Computed values

Formula; Symmetry; Theory; Remark; Highest optical phonon frequency at Γ [cm-1]
C₁₇H₁₀N₅O₈Se₄; P1̄; rVV10; without LO-TO splitting; 3222
LaPb₂TaO₆; I4/m; MACE-MPA-0 (machine-learned potential); without LO-TO splitting; 742
Y₃Co₃Sn; Cmcm; PBEsol; without LO-TO splitting; 283
Mn₂Co₅Si; Pbam; MACE-MPA-0 (machine-learned potential); without LO-TO splitting; 383